DFT results

Ba2Mg(BO3)2 (R-3m); r²SCAN+U, at the excited state's structure; Ce³⁺ 5d level depth below the CBM: 2.00 eV